Computed values

Ge2TiSiO8 in Pmmm by r²SCAN → lattice constant a 2.835 Å, lattice constant b 6.231 Å, lattice constant c 6.288 Å, density 5.221 g/cm³, mean distance to the nearest neighbour 1.848 Å
CaAl2Bi2 in P63/mmc, at the lattice parameters of CaIn2Bi2 by HSE06 → shear modulus (Hill average) 20.17 GPa, Young's modulus (Hill average) 47.06 GPa, elastic constant C11 55.21 GPa, elastic constant C12 10.35 GPa, elastic constant C13 7.93 GPa, elastic constant C33 49.50 GPa
SrRhO6Br in P312 by MACE-MPA-0+D3(BJ) (machine-learned potential) → bulk modulus 64 GPa
Ti2HfS4Se2 in Cm, at a pressure of 8 GPa by r2SCAN+D3(BJ) → longest distance from Hf to its first shell of neighbours 2.598 Å, change in volume -13.08 %
CrGeAl2 in I4/mmm, at a pressure of 20 GPa by r²SCAN → density of states within about 0.4 eV of the Fermi level 0.415 states/eV per atom, largest spin moment on one atom 2.141 μB
InGa3P2Sb2 in Cmm2 by SG4 → elastic Debye temperature 283.5 K
Cu2CdGeTe4 in I-4, -3% biaxial strain parallel to (001) by r²SCAN → energy relative to the unstrained cell 10.97 meV/atom, mean in-plane stress, positive in tension -2.035 GPa
Ta4Nb5 in P-3m1 by optB88-vdW (remark: doubtful: it includes the strain energy of another functional's geometry) → formation energy 0.00 eV per atom
Cd4Sn2STe5 in P3m1 by r²SCAN → density of states within about 0.4 eV of the Fermi level 0.144 states/eV per atom
Sr2Ni2As2N in C2/m, -1% strain applied along the [001] axis by HSE06 → density of states within about 0.2 eV of the Fermi level 0.409 states/eV per atom
FeIrPdGa in F-43m by PBEsol (remark: doubtful: the cell is unstable against strain in DFT) → elastic constant C11 194.8 GPa, elastic constant C12 225.8 GPa, elastic constant C44 94.42 GPa
ilmenite-type cadmium metastannate, -2.4% strain applied along the [1-100] axis by r²SCAN (remark: doubtful) → hole mass (harmonic mean over directions) 2.559 m_e
Co2Pt2PdNi in P4mm, -1.5% biaxial strain parallel to (001) by PBEsol → density of states within about 0.2 eV of the Fermi level 1.047 states/eV per atom, spin polarisation near the Fermi level -57.52 %, largest spin moment on one atom 1.871 μB, energy relative to the unstrained cell 6.525 meV/atom, mean in-plane stress, positive in tension -5.673 GPa
ScTi2B6 in P6/mmm, on the lattice of ScV2B6 by SevenNet-l3i5 (machine-learned potential) → bulk modulus 277 GPa
ScGe2SbTe5 in P3m1, at a pressure of 3 GPa by r2SCAN0 (remark: doubtful) → calculated smallest direct gap 0.966 eV
SrZnOTe in P63mc by GW (G₀W₀@PBEsol) → calculated smallest direct gap 3.035 eV
MgSnBr6 in P312 by r²SCAN → calculated band gap 1.03 eV
C8H6O4 in P-1, at a pressure of 4 GPa by PET-OMAD-S+D3(BJ) (machine-learned potential) → lowest optical phonon at the zone centre (negative if imaginary) 89.66 cm⁻¹
Hg5Sn2S7 in C2/m, at a pressure of 2 GPa by r²SCAN → density of states within about 0.4 eV of the Fermi level 0.235 states/eV per atom
MnCo7 in P4/mmm by r²SCAN → density of states within about 0.4 eV of the Fermi level 0.844 states/eV per atom, spin polarisation near the Fermi level -61.78 %, largest spin moment on one atom 3.648 μB
Zr3NbSe8 in P-6m2 by r2SCAN+D3(BJ) → density of states within about 0.4 eV of the Fermi level 0.450 states/eV per atom
NdAgIn3 in I4mm by mBEEF → density of states within about 0.2 eV of the Fermi level 0.788 states/eV per atom, spin polarisation near the Fermi level 57.15 %, largest spin moment on one atom 3.254 μB
SrAuO2 in P4/mmm by PBEsol → bulk modulus 112 GPa
Ti2NbMo5 in P42/mmc by optB88-vdW → density of states within about 0.4 eV of the Fermi level 0.967 states/eV per atom